Computed values

Within PBEsol on HSE06 geometries, N on O's site next to Y on Hf's site in monoclinic HfO2 (P21/c) (charge -1, spin 1/2, on the O site with 4 Hf at a mean 2.20 Å, about C1 symmetry, nucleus: O with 3 Hf at 2.13 to 2.19 Å and 1 Y at 2.24 Å, 2.73 Å from the atom with the most spin) (remark: this charge is never the stable one) is found to have an isotropic ¹⁷O hyperfine constant A_iso of -5.20 MHz, a ¹⁷O dipolar hyperfine coupling T (A∥ = a_iso + 2T) of -4.82 MHz, a ¹⁷O CQ of 1.40 MHz and a local spin population from Voronoi analysis of 0.028 electrons. The reaction O-H* + SiCl4 + NMe3 → O-SiCl3* + NMe3·HCl (first ligand exchange) on SiO2(101) (α-cristobalite, 4.9 single silanols/nm²) (lateral cell size 1.63 nm²) was studied in HSE06-D3(BJ)//r2SCAN+rVV10 with a ωB97M-V cluster correction (remark: not checked against measurements), where its binding energy of both co-adsorbed molecules before reaction, negative if bound equals -1.40 eV, its E(separated products) − E(separated reactants) equals -1.17 eV, its ΔE (separated reactants → adsorbed products, before desorption) equals -2.70 eV and its E_des of the gas-phase product equals 1.53 eV.